Calculated properties

Formula	System	Theory	Remark	ΔE‡ from the separately adsorbed reactants [eV]
the reaction cymene* + O* → cyclo[C(CH(CH2)(CH3))CHCHC(CH3)CHCH]* + OH* on Ru(10-15)	cymene: p-cymene	r²SCAN+rVV10//rev-vdW-DF2	the same calculation in rev-vdW-DF2 missed its lab check	1.57
surface reaction CH2(ads) + O(ads) → CH(ads) + OH(ads) on Ir(211)	-	rev-vdW-DF2	this method missed its lab check	1.61
reaction MoCp2Cl2* + Al(CH3)3* → MoCp2Cl* + Al(CH3)3Cl* on Mo(110)	-	r²SCAN+rVV10//rev-vdW-DF2	the same calculation in rev-vdW-DF2 missed its lab check; the barrier may be far too high, as the path may not begin at the reactant's lowest pose; DFT didn't follow the whole path	0.92
reaction Cu(hfac)(cod)* + O* → Cu(CF3C(O)CC(CF3)O)(cod)* + OH* on Cu(111)	cod: 1,5-cyclooctadiene, hfac: hexafluoroacetylacetonate	optB88-vdW//rev-vdW-DF2	the same calculation in rev-vdW-DF2 missed its lab check; the barrier may be too low, as DFT didn't follow the whole path	0.54
the reaction CH2CHCH* + O* → CHCHCH* + OH* on Rh(211)	-	r²SCAN+rVV10//rev-vdW-DF2	the same calculation in rev-vdW-DF2 missed its lab check; the slab's lower magnetic state isn't used	1.14
Langmuir–Hinshelwood step H* + Rh(CH3CH(CH2)CH3)(CO)2* → CH3CH(CH3)CH3* + Rh(CO)2* on RhAl(110) (Al/Rh-terminated)	-	rev-vdW-DF2	this method missed its lab check	0.65